Simulation summary

| formula | case | method | remark | arithmetic mean of the H-Cu ICOHP over added H atoms bonded to 3 Cu [eV] | average H–Cu ICOBI of added H atoms coordinated to 3 Cu |
|---|---|---|---|---|---|
| initially bare Cu(100), after adsorbing 7.9 H per nm² | 1.01 nm² cell | r2SCAN+rVV10 | a rebuilt layer, which a real surface needn't reach; from a provisional projection | -1.34 | 0.17 |